First-principles data

When the reaction Cl(g) → Cl(surface) on Mo(110)-(2×1)-O (0.5 ML, threefold hollow sites) after adsorption of 10.7 Cl atoms/nm² (1.12 nm² cell) is calculated with RPBE//r2SCAN+rVV10 (remark: r2SCAN+rVV10 missed its lab check; a rebuilt layer, which a real surface needn't reach), the ΔE_r averaged over coverage from 0 to this value is -2.47 eV. When the reaction HBr(g) → Br(surface) + 1/2 H2(g) on initially bare Si0.5Ge0.5(100), with buckled dimers (p(2×2)), after adsorbing 4.9 Br per nm² (1.23 nm² cell) is calculated with RPBE//r2SCAN+rVV10 (remark: r2SCAN+rVV10 missed its lab check on metals; one random arrangement of the alloy), the ΔE_r averaged over coverage from 0 to this value is -1.21 eV. We ran rev-vdW-DF2//r2SCAN+rVV10 on the reaction HCl(g) → Cl(surface) + 1/2 H2(g) on initially clean Si(100)-p(2×2) with buckled dimers after adsorption of 5.1 Cl atoms per nm² (1.18 nm² cell) (remark: r2SCAN+rVV10 missed its lab check on metals) and found that its ΔE_r averaged over coverage from 0 to this value is -1.75 eV. When the reaction O(surface) + F2(g) → 2 F(surface) + 1/2 O2(g) on rearranged surface-fluorinated wz-ZnO(10-10) slab bearing F, with a further 2 F substituted for each of 2.2 O atoms per nm² (1.34 nm² cell) is calculated with RPBE//r2SCAN+rVV10 (remark: not checked against measurements; a rebuilt layer, which a real surface needn't reach), the ΔE_r averaged over coverage from 0 to this value is -3.87 eV. When the reaction OH(surface) + 1/2 Cl2(g) → Cl(surface) + 1/2 O2(g) + 1/2 H2(g) on AlN(10-10), with one OH on each top Al and one H on each top N, after replacing 4.3 OH per nm² by Cl (0.93 nm² cell) is calculated with RPBE//r2SCAN+rVV10 (remark: not checked against measurements; the starting surface has a lower form), the ΔE_r averaged over coverage from 0 to this value is 1.42 eV. When the reaction H2S(g) → S(surface) + H2(g) on S-adsorbed Al(111) (θ = 4.8 S/nm², initially adsorbate-free surface) (0.83 nm² cell) is calculated with rev-vdW-DF2//r2SCAN+rVV10 (remark: r2SCAN+rVV10 missed its lab check), the ΔE_r averaged over coverage from 0 to this value is -1.71 eV. When the reaction N(surface) + 3/2 F2(g) → 3 F(surface) + 1/2 N2(g) on rearranged bare β-Si3N4(0001) after 3-for-1 replacement of nitrogen by fluorine (0.7 N replaced per nm²) (1.50 nm² cell) is calculated with r2SCAN+rVV10 (remark: not checked against measurements; a rebuilt layer, which a real surface needn't reach; its edge-sharing tetrahedra may be unusually reactive), the ΔE_r averaged over coverage from 0 to this value is -15.78 eV. We ran r2SCAN+rVV10 on the reaction OH(surface) + HF(g) → F(surface) + H2O(g) on α-quartz SiO2(0001) with 9.7 geminal silanols per nm², after replacing 0.7 OH per nm² by F (1.44 nm² cell) (remark: not checked against measurements) and found that its ΔE_r averaged over coverage from 0 to this value is -0.11 eV. We ran r2SCAN+rVV10 on the reaction O(surface) + 2 HF(g) → 2 F(surface) + H2O(g) on initially bare monoclinic ZrO2(-111), after replacing 0.8 O per nm² by 2 F each (1.33 nm² cell) (remark: not checked against measurements) and found that its ΔE_r averaged over coverage from 0 to this value is -2.67 eV. We ran r2SCAN+rVV10 on the reaction 1/2 O2(g) → O(surface) on O-adsorbed Cu(110) (θ = 16.7 O/nm², initially adsorbate-free surface) (0.72 nm² cell) (remark: this method missed its lab check; a rebuilt layer, which a real surface needn't reach; r2SCAN+rVV10's magnetism here may be an artefact) and found that its ΔE_r averaged over coverage from 0 to this value is -1.64 eV and its average reaction energy from 11.2 per nm² to this coverage is -1.19 eV. When the reaction NH3(g) → N(surface) + 3/2 H2(g) on initially bare Ru(0001), after adsorbing 4.0 N per nm² (0.76 nm² cell) is calculated with r2SCAN+rVV10 (remark: this method missed its lab check), the ΔE_r averaged over coverage from 0 to this value is -0.25 eV. We ran rev-vdW-DF2//r2SCAN+rVV10 on the reaction HF(g) → HF(surface, split or whole) on HF-covered hydroxylated monoclinic HfO2(-111) (terminal OH 2.3 nm⁻², bridging OH 2.3 nm⁻², HF 0.8 nm⁻²) (1.31 nm² cell) (remark: not checked against measurements) and found that its ΔE_r averaged over coverage from 0 to this value is -1.82 eV. We ran (RPA+rSE)@PBEsol//r2SCAN+rVV10 on the reaction OH(surface) + HBr(g) → Br(surface) + H2O(g) on restructured amorphous InGaZnO4 bearing OH groups, of which 3.4 per nm² have been replaced with bromine (1.16 nm² cell) (remark: not checked against measurements; a rebuilt layer, which a real surface needn't reach; one patch of a glass that a learned potential made) and found that its ΔE_r averaged over coverage from 0 to this value is -0.68 eV. We ran r2SCAN+rVV10 on the reaction H(g) → H(surface) on initially clean Ge(100)-p(2×2) with buckled dimers after adsorption of 4.7 H atoms per nm² (1.28 nm² cell) (remark: this method missed its lab check on metals) and found that its ΔE_r averaged over coverage from 0 to this value is -2.98 eV. When the reaction 1/2 Cl2(g) → Cl(surface) on Ir(111), with a quarter layer of O in fcc hollows (2×2), after adsorbing 7.9 Cl per nm² (1.02 nm² cell) is calculated with rev-vdW-DF2//r2SCAN+rVV10 (remark: r2SCAN+rVV10 missed its lab check), the ΔE_r averaged over coverage from 0 to this value is -1.18 eV and the average reaction energy from 3.9 per nm² to this coverage is -0.85 eV. We ran r2SCAN+rVV10 on the reaction O(surface) + 2 HF(g) → 2 F(surface) + H2O(g) on fluorinated α-Al2O3(0001) (15.3 bridging F nm⁻²) after exchange of 1.5 O nm⁻² for 2 F apiece (1.37 nm² cell) (remark: not checked against measurements; a rebuilt layer, which a real surface needn't reach) and found that its ΔE_r averaged over coverage from 0 to this value is -0.17 eV and its average reaction energy from 0.7 per nm² to this coverage is -0.20 eV. We ran r2SCAN+rVV10 on the reaction HCl(g) → HCl(surface, split or whole) on HCl-covered InP(110) (0.7 HCl/nm², initially bare) (1.47 nm² cell) (remark: this method missed its lab check on metals) and found that its ΔE_r averaged over coverage from 0 to this value is -1.53 eV. When the reaction H2O(g) → O(surface) + H2(g) on bare TiN(100) following oxygen adsorption, 5.6 × 10¹⁴ cm⁻² O added (0.71 nm² cell) is calculated with r2SCAN+rVV10 (remark: not checked against measurements; a rebuilt layer, which a real surface needn't reach), the ΔE_r averaged over coverage from 0 to this value is -0.99 eV. When the reaction 1/2 Cl2(g) → Cl(surface) on surface formed by adsorbing 10.6 Cl per nm² on clean NiSi(010) (Miller indices in the Pnma cell whose shortest axis is b) (1.13 nm² cell) is calculated with RPBE//r2SCAN+rVV10 (remark: not checked against measurements; a rebuilt layer, which a real surface needn't reach; the starting surface has a lower form), the ΔE_r averaged over coverage from 0 to this value is -1.41 eV and the average reaction energy from 7.1 per nm² to this coverage is -1.01 eV. We ran RPBE//r2SCAN+rVV10 on the reaction 1/2 Br2(g) → Br(surface) on initially bare Au(100), after adsorbing 3.0 Br per nm² (1.34 nm² cell) (remark: r2SCAN+rVV10 missed its lab check) and found that its ΔE_r averaged over coverage from 0 to this value is -0.77 eV and its average reaction energy from 0.7 per nm² to this coverage is -0.76 eV. When the reaction HCl(g) → Cl(surface) + 1/2 H2(g) on Cl-adsorbed Ni(111) (θ = 1.6 Cl/nm², initially adsorbate-free surface) (0.62 nm² cell) is calculated with RPBE//r2SCAN+rVV10 (remark: r2SCAN+rVV10 missed its lab check), the ΔE_r averaged over coverage from 0 to this value is -0.79 eV. When the reaction HF(g) → HF(surface, split or whole) on initially bare bixbyite In2O3(111), after adsorbing 0.6 HF per nm² (1.78 nm² cell) is calculated with rev-vdW-DF2//r2SCAN+rVV10 (remark: not checked against measurements), the ΔE_r averaged over coverage from 0 to this value is -1.86 eV. We ran HSE06//r2SCAN+rVV10 on the reaction H(surface) + HF(g) → F(surface) + H2(g) on 4H-SiC(0001), with one H on each top Si atom, after replacing 9.2 H per nm² by F (0.98 nm² cell) (remark: r2SCAN+rVV10 missed its lab check on metals; a rebuilt layer, which a real surface needn't reach; on the hexagonally stacked one of this polytype's two terraces) and found that its ΔE_r averaged over coverage from 0 to this value is -1.13 eV and its average reaction energy from 6.1 per nm² to this coverage is -1.12 eV. When the reaction O(surface) + 2 HCl(g) → 2 Cl(surface) + H2O(g) on rearranged bare β-Ga2O3(010) after 2-for-1 replacement of oxygen by chlorine (7.3 O replaced per nm²) (1.37 nm² cell) is calculated with HSE06//r2SCAN+rVV10 (remark: not checked against measurements; a rebuilt layer, which a real surface needn't reach), the ΔE_r averaged over coverage from 0 to this value is -1.32 eV and the average reaction energy from 5.1 per nm² to this coverage is -0.54 eV.